First-principles data

We ran HSE06 on Pb2SnS3 (Pmmn) (+0.5% biaxial strain in the (001) plane) and found that its V/N is 27.0 A^3/atom. We ran r²SCAN on Al6PAs2Sb3 (Cm, No. 8) and found that its V/N is 25.6 A^3/atom. When Ga3Al2AsNP3 (C2221, No. 20) (biaxially strained by +1.5% in the (001) plane) is calculated with GFN1-xTB (tight binding), the V/N is 20.2 A^3/atom. When MgZnSSe (R3m, No. 160) is calculated with PET-MAD-S 1.6 (machine-learned potential), the V/N is 22.7 A^3/atom. We ran HSEsol on PbMgSn2Se4 (Cmmm, No. 65) and found that its V/N is 25.2 A^3/atom. When Pb2Pt2SSe3 (P4mm) is calculated with optB88-vdW, the V/N is 23.7 A^3/atom. When Au3CoIn2 (P3m1, No. 156) is calculated with PBEsol, the V/N is 17.7 A^3/atom. When V11Co (Immm, No. 71) (ε_[001] = -2.4%, uniaxial) is calculated with r²SCAN, the V/N is 12.8 A^3/atom.